Cd vacancy in zinc-blende CdTe (space group F-43m) (in the growth that favours it most) was studied in r2SCAN+rVV10 with HSE06 band edges, where its defect formation enthalpy with the Fermi energy at midgap equals 1.10 eV.

The (1 0 1) face of tetragonal B$_{2}$BaRh$_{2}$ (space group No. 139) (terminated by half a plane of Ba over Rh) was studied in DFT (r2SCAN), where its vacuum work function equals 2.28 eV.

An O$_{\mathrm{S}}$ center in monoclinic Ca$_{2}$P$_{2}$S$_{6}$ (space group No. 14) (4e position (0.08, 0.19, 0.93), grown under conditions most conducive to this defect) was studied in r2SCAN with HSE06 band edges (remark: further charges may be stable), where its defect formation enthalpy with the Fermi energy at midgap equals 0.49 eV.

Within hybrid DFT (HSE06), the V$_{\mathrm{O}}$–F$_{\mathrm{O}}$ complex in α-quartz silicon(IV) oxide (remark: the host may rearrange around F_O(0)) is found to have a pair binding energy (neutral defects, energy released on pairing) of 0.67 eV.

Within DFT (r2SCAN), the (100) surface of Ba8CuIn2 (space group C2/m) (ending in half a plane of Cu over Ba) is found to have a surface relaxation Δz of the outer Cu atoms (relative to the slab center, outward positive) of -1.02 angstrom.

Within r2SCAN with HSE06 band edges, a V$_{\mathrm{As}}$ center in tetragonal diarsenic pentoxide (on the 4a site, fractional coordinates 0.1, 0.1, 0) is found to have a no. of unpaired electrons for defect charge +3 of 0.00, a no. of unpaired electrons for defect charge +2 of 1, a no. of unpaired electrons for defect charge +1 of 0.00, a no. of unpaired electrons for defect charge 0 of 1, a no. of unpaired electrons for defect charge -1 of 0.00 and a no. of unpaired electrons for defect charge -3 of 0.00.

Within DFT (r2SCAN), the (10$\bar{1}$1) face of trigonal LaSi$_{2}$SrZn$_{2}$ (space group No. 164) (terminated by half a plane of La over Zn) is found to have a vacuum work function of 2.96 eV.

The (1 3 1) face of monoclinic Ba$_{5}$O$_{6}$Sr (space group No. 12) (terminated by Ba5O6Sr over Ba5O6Sr) was studied in DFT (r2SCAN), where its energy of occupied surface states above the valence band maximum equals 0.15 eV and its direction-averaged surface stress (tensile positive) equals 1.5 N/m.

An As$_{\mathrm{Ge}}$ center in orthorhombic Ca$_{7}$Ge$_{3}$H$_{3}$Li (space group No. 62) (4c position, (x, y, z) = (0.39, 0.25, 0.42), growth chemical potentials minimizing the defect's E$_{form}$) was studied in r2SCAN with HSE06 band edges, where its formation energy E$_{f}$ of the defect with charge +1 for a Fermi level at the top of the valence band equals -0.78 eV and its formation energy E$_{f}$ of the defect with charge 0 for a Fermi level at the top of the valence band equals 0.45 eV.

The (1 0 0) face of orthorhombic Ag$_{2}$SeSnTe$_{2}$ (space group No. 36) (terminated by Te over Ag) was studied in r2SCAN+rVV10, where its surface energy γ equals 0.25 J m⁻².

A neutral V$_{\mathrm{O}}$ center in tetragonal ordered BaZr$_{0.125}$Ti$_{0.875}$O$_{3}$ (space group No. 107) (Wyckoff position 8d at (0.25, 0, 0.12), in the O-rich limit) was studied in DFT (r2SCAN), where its E$_{form}$ equals 5.13 eV.

Within hybrid DFT (HSE06), S on O's site in β-B2O3 (space group Cmc21) (site 4a at 0 0.25 0.93) (remark: further charges may be stable) is found to have a (+/0) charge transition level above the VBM of 2.20 eV, a donor ionization energy (+/0) of 8.44 eV, a (0/2-) charge transition level above the VBM of 7.52 eV, a (0/2-) charge transition level below the CBM of 3.11 eV, a (2-/4-) charge transition level above the VBM of 8.39 eV and a (2-/4-) charge transition level below the CBM of 2.25 eV.

Within hybrid DFT (HSE06), Se vacancy in NaDySe2 (space group R-3m) (remark: further charges may be stable; 4f levels left out) is found to have a (2+/+) charge transition level above the VBM of 1.65 eV, a (2+/+) charge transition level below the CBM of 0.97 eV, a (+/0) charge transition level above the VBM of 2.33 eV and a donor ionization energy (+/0) of 0.29 eV.

A Li$_{\mathrm{Ca}}$ center in orthorhombic Ca$_{2}$O$_{4}$Pd (space group No. 55) was studied in r2SCAN with HSE06 band edges (remark: further charges may be stable), where its zero-phonon line (ZPL) for electron capture at q = 0 equals 1.97 eV, its E$_{rel}$ (e⁻ capture at q = 0) equals 0.46 eV, its avg. phonon energy (e⁻ capture at q = 0) equals 63 meV, its lower-bound estimate of the Huang–Rhys parameter S for electron trapping in charge state 0 equals 7.4, its classical ΔE$_{b}$ for nonradiative electron capture at charge 0 equals 1.21 eV and its PL peak position for radiative electron capture by the 0 charge state equals 1.50 eV.

F on Se's site in BaSe3 (space group P-421m) (site 4e at 0.19 0.69 0.48) was studied in r2SCAN+rVV10 with HSE06 band edges, where its zero-phonon line (ZPL) for electron capture at q = 0 equals 1.19 eV, its E$_{rel}$ (e⁻ capture at q = 0) equals 0.34 eV, its avg. phonon energy (e⁻ capture at q = 0) equals 19 meV, its lower-bound estimate of the Huang–Rhys parameter S for electron trapping in charge state 0 equals 18.3, its classical ΔE$_{b}$ for nonradiative electron capture at charge 0 equals 0.53 eV and its PL peak position for radiative electron capture by the 0 charge state equals 0.85 eV.

Within DFT (r2SCAN), a neutral Pd vacancy in Pd (space group Fm-3m) (Pd-rich) is found to have a formation energy before relaxation of 1.35 eV and a change in total magnetic moment of -0.4 Bohr magnetons.